With r2SCAN, we obtain for Si at the Σ11 (113)[1-10] symmetric tilt grain boundary in fcc Cu (most stable site, one solute atom per 0.85 nm²) a closest Si-Cu separation at the solute atom of 2.36 angstrom, a Q_Bader(Si solute) of 0.13 e and a Voronoi volume of the Si solute of 11.6 Å³.